Simulation summary

| compound | space group | case | experiment | theory | remark | result |
|---|---|---|---|---|---|---|
| Cu<sub>9</sub>Co<sub>8</sub>Se<sub>16</sub> | I-42m | - | - | PBEsol | - | compression modulus 45 GPa |
| LaGa<sub>2</sub>P<sub>3</sub> | Pmc2<sub>1</sub> | - | - | r²SCAN+rVV10 | - | volume 22.3 Å^3/atom |
| wurtzite MgTe | - | - | - | the Wannier-Mott model (on r²SCAN's masses and permittivity) | by the Wannier-Mott model | calculated exciton binding energy included in the optical gap 0.08 eV |
| Rb<sub>3</sub>LuNb<sub>2</sub>O<sub>8</sub> | P-3m1 | - | - | r2SCAN | - | volume 18.4 Å^3/atom |
| MoMn2C | Pnma | - | - | r2SCAN | - | shear modulus 98 GPa; Young's modulus (Y) 248 GPa |
| Fe<sub>4</sub>SnSe<sub>3</sub>S<sub>2</sub> | P1 | - | - | r²SCAN+rVV10 | - | formation enthalpy -0.44 eV per atom |
| SrPtAs<sub>2</sub>O<sub>5</sub> | Pnma | - | - | r2SCAN | - | magnetic moment 0.00 μB per atom |
| NbO<sub>2</sub>F | Pc | - | NbO2F (Pm-3m): density = 4 g/cm³ | r2SCAN | - | ρ<sub>calc</sub> 4.02 g cm⁻³; crystal binding energy relative to isolated atoms 6.31 eV per atom |
| Ir<sub>2</sub>Si<sub>3</sub>Te<sub>3</sub> | R-3 | - | - | r²SCAN+rVV10 | - | magnetic moment 0.00 μB per atom |
| Ti<sub>2</sub>NbO<sub>5</sub> | P-1 | - | - | r²SCAN+U | - | volume 11.0 Å^3/atom |
| SiO<sub>2</sub> | Ia-3d | - | SiO2 (α-quartz): formation enthalpy = -910.7 kJ/mol (298 K, assessed for consistency with phase equilibria) | r²SCAN0 | - | formation enthalpy -3.08 eV per atom |
| GeWO5 | P21/c | - | - | r²SCAN+rVV10 | - | ρ<sub>calc</sub> 7.46 g cm⁻³; decomposition energy ΔE<sub>d</sub> (compound minus competing phases) 87 meV per atom; crystal binding energy relative to isolated atoms 5.88 eV per atom |
| ScHf<sub>2</sub>Ni<sub>9</sub> | R-3m | - | - | PBEsol | - | calculated band gap E<sub>g</sub> 0.00 eV |
| Mo<sub>3</sub>Mn<sub>6</sub>InSi<sub>2</sub> | Immm | - | - | r2SCAN | - | volume 14.3 Å^3/atom |
| Ag<sub>2</sub>PbCdO<sub>4</sub> | C2/m | - | - | r²SCAN with spin-orbit coupling | - | r2SCAN+SOC band gap 0.00 eV |
| Mo2S3 | Fmm2 | - | - | HSE06 | - | calculated band gap E<sub>g</sub> 0.00 eV |
| V4SiAs4 | Pmc21 | - | - | r²SCAN+rVV10 | - | magnetic moment 0.00 μB per atom |
| HgIn<sub>2</sub>Te<sub>2</sub> | P-3m1 | - | - | r²SCAN+rVV10 | - | formation enthalpy -0.25 eV per atom |
| V<sub>2</sub>Os<sub>2</sub>H<sub>3</sub> | Pbam | (100) surface plane | - | r2SCAN | - | surface energy 2.34 J/m2 |
| YMn2Co | Cmcm | - | - | r2SCAN | - | highest magnetic moment on any atom 3.62 Bohr magnetons; volume magnetization μ<sub>0M</sub> 0.00 T; absolute spin polarisation at the Fermi level 0.00 %; energy of the lowest non-ferromagnetic order relative to the ferromagnetic state -81 meV per magnetic atom |
| ScZr3Fe3RuSn4 | Pm | - | - | r2SCAN | - | formation enthalpy -0.35 eV per atom |
| Zr<sub>2</sub>ZnN | Cmcm | (001) surface plane | - | r2SCAN | - | E<sub>vac</sub> − E<sub>F</sub> 3.44 eV |
| MnFe4B2P | I4/mcm | - | - | r2SCAN | - | volume 9.8 Å^3/atom |
| Ca<sub>3</sub>Fe<sub>2</sub>B<sub>4</sub>C<sub>4</sub>AsP | Aea2 | - | - | r2SCAN | - | formation enthalpy -0.52 eV per atom |
| Zr<sub>3</sub>N<sub>2</sub> | R-3c | - | - | r2SCAN | - | volume 14.5 Å^3/atom |
| Fe4Al4Ge | P4/m | - | - | r2SCAN | - | calculated band gap E<sub>g</sub> 0.00 eV |
| Sc<sub>3</sub>Zr<sub>2</sub>Co<sub>4</sub>Pd<sub>6</sub>Al<sub>5</sub> | I-4m2 | (112) surface plane | - | r2SCAN | - | surface energy 1.99 J/m2 |
| Cs<sub>2</sub>SrCdI<sub>6</sub> | P2<sub>1</sub>/c | (101) surface plane | - | r²SCAN+rVV10 | - | surface energy 0.21 J/m2 |
| PtSb<sub>2</sub>S<sub>4</sub> | P2<sub>1</sub>/m | - | - | r²SCAN+rVV10 | - | formation enthalpy -0.33 eV per atom |
| MgPd<sub>2</sub> | Pnma | - | - | r2SCAN | - | compression modulus 128 GPa |
| Gd<sub>2</sub>MgO<sub>4</sub> | Pnma | - | - | the learned potential PET-OMATPES, at its own relaxed structure and not DFT's | - | MLIP-relaxed volume 12.51 Å^3/atom; E<sub>f</sub> (MLIP energies, MLIP-relaxed geometries) -3.372 eV per atom; ΔE<sub>MLIP</sub> vs. competing phases (all phases MLIP-relaxed) 146 meV per atom |
| In | R-3m | - | - | r2SCAN | - | formation enthalpy 0.00 eV per atom |